Mg4TaO5 in I4/m / DFT (PBEsol) / softest optical mode frequency at q = 0 (negative if unstable) 147.4 cm^-1
SrCa$_2$Ag$_2$Zn in C2/m / r2SCAN+D3(BJ) / formation energy -0.21 eV atom⁻¹